Computed values

Bi3SbTe6, neutral V_Te defect (site 1 of 6) in a sheet, supercell size: 20 atoms, reference: pure elements by PBEsol → E_form 1.30 eV
Ga5As3Sb2 (Cm), neutral V_As defect (site 1 of 3), supercell size: 30 atoms, reference: pure elements by PBEsol (remark: doubtful: it includes the strain energy of another functional's geometry) → E_form 2.96 eV
TiV3Co3PdSi4 (Pm) by PBEsol → DOS near EF (about ±0.4 eV) 0.717 states/eV per atom, ΔH_mix relative to TiV3Co4Si4 (Pm) and TiV3Pd4Si4 (Pm) 7.962 meV atom⁻¹
Ca2LiAl3 (C2/m) by SevenNet-0 (machine-learned potential) → average volume per atom 22.0 Å^3/atom